{"compound": "(0001) surface of β-Si3N4 terminated by OH (6.0 nm⁻²) and NH (6.0 nm⁻²)", "system": "etch step (*N)2(*NH)Si(OH) + HF(g) + NH3(g) → (*N)2(*NH)SiF + H2O(g) + NH3(g) (HF replacing OH, with NH3 as the proton's relay), in-plane cell area of 1.50 nm²", "method": "r2SCAN+rVV10", "remark": "the surface is metastable, as it has a lower form", "d(Si–F) of the new bond in the product [angstrom]": 1.60}
{"compound": "α-quartz SiO2(10-10) with 7.6 vicinal silanols per nm²", "system": "etch step (*O)3Si(OH) + HF(g) → (*O)2SiF(OH) + *OH (HF breaking the Si-O back bond), 1.31 nm² cell", "method": "r2SCAN+rVV10", "d(Si–F) of the new bond in the product [angstrom]": 1.57, "d(O–H) of the new bond in the product [angstrom]": 0.97}
{"compound": "a-Si2N2O (1.7 NH2 nm⁻², 3.4 OH nm⁻², 3.4 NH nm⁻²)", "system": "etch step (*NH)(*O)SiF2 + HF(g) → (*NH)SiF3 + *OH (HF breaking the Si-O back bond, with a neighbouring group of the surface as the proton's relay; once the site has reacted with 1 HF), Si centre, initial d(Si–F) = 1.58, 1.60 Å, d(Si–O) = 1.62 Å, d(Si–N) = 1.68 Å, breaking the bond initially 1.62 Å long, 1.18 nm² cell", "method": "r2SCAN+rVV10", "remark": "its edge-sharing tetrahedra may be unusually reactive; one patch of a glass that a learned potential made; one site of one small amorphous model; the surface is metastable, as it has a lower form", "d(Si–F) of the new bond in the product [angstrom]": 1.58, "d(N–H) of the new bond in the product [angstrom]": 1.01, "d(O–H) of the new bond in the product [angstrom]": 1.00}
{"compound": "Si0.5Ge0.5(100)-(2×1), with one H on each dimer atom", "system": "etch step (*Ge)(*GeH)(*Si)SiH + F2(g) → (*Ge)(*GeH)SiHF + *SiF (F2 breaking the Si-Si back bond), at the Si that starts bonded to H at 1.49, Si at 2.36, Ge at 2.40 and Ge at 2.45 Å, whose 2.36 Å bond breaks, 1.22 nm² cell", "method": "r2SCAN+rVV10", "remark": "one random arrangement of the alloy", "Si-F bond length of the shorter new bond in the product structure [angstrom]": 1.60, "equilibrium length of the longer new Si-F bond in the product [angstrom]": 1.63}